Computed values

compound	case	functional	remark	ground-state QTAIM charge of W [e]	Bader charge on W in the core-hole state, including the charge of the hole [e]	peak-to-peak variation of the initial-state tungsten 4f7/2 shift among like atoms [eV]
bare (110)-oriented tungsten surface	surface W atom (bonded to 10 W, and to I of the adsorbate; level with the adsorbate-free surface's top heavy atom; one of 3 alike) beside reacted EtI (split into C2H5 (on W) and I (on W)), coverage 0.88 per nm²	r²SCAN on r²SCAN+rVV10 geometries	other products may be lower	0.04	-0.54	0.06